First-principles data

TaRu2 (I41/amd) | r²SCAN | density of electronic states g(E) within roughly 0.4 eV on either side of the Fermi level: 0.895 states/eV per atom